We ran DFT (r2SCAN) on BeP2O6 [No. 122] and found that its ε∞ (r2SCAN) is 2.37.

When FeO3 [I222] is calculated with hybrid DFT (HSE06), the average altermagnetic spin splitting (HSE06) is 0.066 eV.